Computed values

compound & symmetry & system & functional & remark & result \\
\hline
SiHCl$_3$* → SiCl$_3$* + H* on F-precovered, Si-terminated tetragonal MoSi$_2$(112) (16.9 F/nm²) & - & 1.24 nm² cell & optB88-vdW//rev-vdW-DF2 & the same calculation in rev-vdW-DF2 missed its lab check on clean surfaces' barriers; the layer has a lower arrangement that the search missed; the surface itself rearranges; the layer rearranges into a higher form than its reference, and a lower one may exist; may include a further rebuilding of the surface; further bonds break past the saddle & energy of the transition state relative to the gas-phase reactant 2.80 eV; energy of the transition state less that on the clean surface, both relative to the gas 2.76 eV \\
gas-phase dissociative ionization e⁻ + PdH(hfac) → Pd(hfac) + H⁺ + 2 e⁻ & - & hfac: hexafluoroacetylacetonato & PBE0-D3(BJ)//ωB97X-D3(BJ) & not checked against measurements & thermochemical threshold energy at 0 K 15.68 eV \\
Pd impurity in the Σ17 (410)/[001] symmetrical tilt grain boundary of fcc Cu & - & one solute atom per 0.79 nm² & PBEsol & only its sign in r2SCAN was checked against measurements & Rice-Wang change in the work of separation per solute atom (negative if embrittling) (solute left where the cleavage finds it) 0.46 eV \\
polar orthorhombic (Pca21) HfO2 with La on 12.5% of the cation sites and Mo on 6.25% of the cation sites & - & stress-free, one quasi-random Hf26La4Mo2O64 cell & r2SCAN+rVV10 & - & mean static permittivity (at fixed strain) 25.5; static permittivity along the long axis a (at fixed strain) 20.5; static permittivity along b (at fixed strain) 28.8; static permittivity along the polar axis c (at fixed strain) 27.0 \\
gas-phase reaction of SnCl$_2$ with (CH$_3$)$_3$CNH$_2$ giving Sn((CH$_3$)$_3$CNH)Cl and HCl & - & - & ωB97X-D3(BJ) & - & Sn-N distance (new bond in the first product) 2.00 Å; Sn-N Mayer bond order (new bond in the first product) 1.07; Hirshfeld charge on the Sn in the first product 0.39 e; H-Cl distance (new bond in the second product) 1.28 Å; H-Cl Mayer bond order (new bond in the second product) 0.99 \\
the aqueous cleavage of the Si-O bond of Si(OH)3-OSi(OH)3 (a cluster model of SiO2) by H3PO4 & - & 6 further explicit waters, etchant at 1 mol/L, associative path & ωB97M-V/C-PCM//B3LYP-D4 & this method missed its lab check & Gibbs energy barrier at 25 °C (largest rise from the reactants or any minimum reached first) 72.7 kJ/mol; log10 of the Eyring rate per bond in s⁻¹ (25 °C, 1 mol/L of etchant) 0.1 \\
solid La(C2H12B2N)3(thf) (C2H12B2N has SMILES [BH3-][N+]([BH3-])(C)C) & - & molecular crystal, space group Pca21, 8 formula units per primitive cell, hypothetical packing copied from the Nd analogue, an ordered model of a disordered crystal & rev-vdW-DF2 & - & density 1.246 g/cm³; shortest lattice constant 10.417 Å; middle lattice constant 20.355 Å; longest lattice constant 21.428 Å \\
amorphous Al$_2$O$_3$ on the ($\bar{2}$01) surface of β-Ga$_2$O$_3$ & - & O atom (bonded to 2 Al at 1.82 to 1.90 Å and 2 Ga at 2.17 to 2.20 Å; 5.0 Å from the defect's centre; 1.2 Å into the amorphous Al2O3 from the interface) at interstitial H (charge +1; 0.5 Å into the amorphous Al2O3 from the interface) in a stack & HSE06 & one small model of the interface; the glass has partly ordered & intrinsic-atomic-orbital (IAO) charge of O (ground state) -0.82 e \\
alpha-quartz SiO$_2$ & P3$_2$21 & vacancy–S defect pair ($\mathrm{V_{Si}}$–$\mathrm{S_{O}}$), in its lowest form at each charge & DD-r2SCAN & not checked against measurements & transition level above valence band (+2/0) 5.63 eV \\
reaction Ni(CO)* → Ni* + CO* on Ni-terminated δ-Ni2Si(100) (axes b < a < c) precovered with 15.3 Si per nm² & - & 1.05 nm² cell & harmonic transition-state theory on rev-vdW-DF2 & this method missed its lab check on clean surfaces' barriers; the surface itself rearranges; the barrier may be far too high, as the path may not begin at the reactant's lowest pose & log10 of the backward rate constant in s⁻¹ (300 °C, per site at unit coverages) 11.6 \\
a-GaZnO (Ga:Zn = 1:1) & - & O atom (bonded to 1 Ga and 2 Zn; 3.65 Å from the defect) at interstitial H (charge +1; as a hydroxyl; nearest metals Zn at 2.3 Å, Zn at 2.3 Å, Ga at 2.4 Å, Zn at 2.5 Å and Ga at 3.0 Å) & r2SCAN & such values missed their lab check; a learned potential made the glass & quadrupole coupling C_Q of ¹⁷O 6.15 MHz; field-gradient asymmetry η 0.47 \\
ScF$_3$ (bulk) & Pm-3m & etch reaction ScF3(s) + 2 THF(g) → ScF3(THF)2(g) & ωB97M-V//r2SCAN+rVV10 & only r2SCAN+rVV10 has a lab check's verdict & overall reaction energy per atom removed 1.26 eV \\